Q: What does DFT-HSE06 give for ordered Rb$_{0.5}$K$_{0.5}$SnBi (space group P3m1, #156)?
A: The calculated gap between the highest occupied and lowest unoccupied levels is 0.167 eV.

Task: estimate the M06-SX result for Cl at the O position (site 1 of 2) in ferroelectric cesium dihydrogen arsenate (substituted fraction x = 1/16).
Answer: calculated gap between the highest occupied and lowest unoccupied levels 2.168 eV, total magnetization of the cell 1 μ_B and maximum atom-resolved spin moment 0.270 μ_B

Q: What does DFT-HSE06 give for Mg$_{2}$Ac$_{4}$Ni$_{2}$O$_{11}$N (space group Pm, #6) (near configuration)?
A: The calculated gap between the highest occupied and lowest unoccupied levels is 1.453 eV, the total magnetization of the cell is 2 μ_B and the maximum atom-resolved spin moment is 0.881 μ_B.

Q: What does HSE06+D3(BJ) give for Pb substituting for Bi (site 1 of 2) in Bi2InSb3Te9 (space group P3m1) (1 in 6)?
A: The calculated gap between the highest occupied and lowest unoccupied levels is 0.000 eV.

Task: estimate the DFT-HSE06 result for the neutral O self-interstitial in RaHfO$_{3}$ (space group Pm$\bar{3}$m, #221) (supercell size: 35 atoms).
Answer: calculated gap between the highest occupied and lowest unoccupied levels 3.007 eV, total magnetization of the cell 2 μ_B and maximum atom-resolved spin moment 1.162 μ_B

Q: What does DFT (LDA) give for C at the Si position (next to 3 Ge and 1 Si) in Ge$_{2}$Si (space group P$\bar{3}$m1, #164) (substituted fraction x = 1/12)?
A: The calculated gap between the highest occupied and lowest unoccupied levels is 0.000 eV.

Task: estimate the DFT-HSE06 result for Ru at the Be position in zinc-blende beryllium sulfide (space group F$\bar{4}$3m, #216) (substituted fraction x = 1/27).
Answer: calculated gap between the highest occupied and lowest unoccupied levels 0.522 eV, total magnetization of the cell 2 μ_B and maximum atom-resolved spin moment 1.298 μ_B

Task: estimate the WC result for Bi substituting for S (site 2 of 3) in Cd3Zn4S3Te4 (space group R3m) (1 in 9).
Answer: calculated gap between the highest occupied and lowest unoccupied levels 0.000 eV

Q: What does vdW-DF-C09 give for the neutral Te self-interstitial in ordered PdTe$_{1.5}$Se$_{0.5}$ (space group P2$_{1}$, #4) (supercell size: 24 atoms)?
A: The calculated gap between the highest occupied and lowest unoccupied levels is 0.000 eV.

Task: estimate the DFT-HSE06 result for CrVP$_{2}$O$_{8}$F$_{2}$ (space group P$\bar{1}$, #2).
Answer: calculated gap between the highest occupied and lowest unoccupied levels 1.010 eV and maximum atom-resolved spin moment 2.809 μ_B

Task: estimate the r²SCAN+rVV10+SOC result for ordered In$_{0.375}$Ga$_{0.5}$Al$_{0.125}$Sb (space group Pm, #6).
Answer: calculated gap between the highest occupied and lowest unoccupied levels 0.000 eV

Q: What does DFT-HSE06 give for Pb at the Ga position (site 3 of 4) in Ga$_{4}$Al$_{4}$NP$_{7}$ (space group P1, #1) (substituted fraction x = 1/8)?
A: The calculated gap between the highest occupied and lowest unoccupied levels is 0.000 eV.